When substitutional Al on the Zn site (6-fold site) in ZrNiZn3 (P-1) (site fraction 1/18) is calculated with r²SCAN, the density of states N(E) averaged over approximately E_F ± 0.4 eV is 0.507 states/eV per atom. We ran PBEsol on the neutral As self-interstitial in ordered Ga0.25Al0.75As0.625Sb0.375 (Cm) (48-atom simulation cell, with respect to the elemental phases) (remark: doubtful: it relaxed to a cell whose proportions differ from the given one's by over 8%) and found that its energy of formation is 2.32 eV.